TaMoN2 (space group P-3m1, #164) by DFT (PBE) (remark: doubtful: it includes the strain energy of another functional's geometry) -> ΔH_f -0.67 eV/atom
Pt3Au2Ag (space group Amm2, #38) by PET-OMat-S (machine-learned potential) -> ΔH_f 0.00 eV/atom
VSnSe4 (space group C2/m, #12), 2D slab, 1L by MACE-MPA-0 (machine-learned potential) (remark: doubtful: it includes the strain energy of another functional's geometry) -> ΔH_f -0.44 eV/atom
GaAlP2 (space group P3m1, #156) by DFT (PBE) (remark: doubtful: it includes the strain energy of another functional's geometry) -> ΔH_f -0.54 eV/atom
In4P2AsSb (space group Cm) by DFT (PBE) -> ΔH_f -0.19 eV/atom
Li6AgZn (space group R-3m, #166) by PET-OMat-S (machine-learned potential) -> ΔH_f -0.14 eV/atom
TiMoC (space group I-4m2) by MACE-MPA-0 (machine-learned potential) -> ΔH_f -0.40 eV/atom
PtIrPd2Ge2Si2 (space group Pm, #6) by WC (remark: doubtful: it includes the strain energy of another functional's geometry) -> ΔH_f -0.57 eV/atom
ScGaO3 (space group R-3) by DFT-LDA (remark: doubtful: it includes the strain energy of another functional's geometry) -> ΔH_f -2.92 eV/atom
Mo3SeS5, 2D slab by PET-MAD-S 1.6 (machine-learned potential) -> ΔH_f -0.95 eV/atom
TlGaTe2 (space group I4/mcm, #140) by DFT (PBE) -> ΔH_f -0.37 eV/atom
BiSbSe2Te (space group R3m) by PET-OMAD-S+D3(BJ) (machine-learned potential) -> ΔH_f -0.24 eV/atom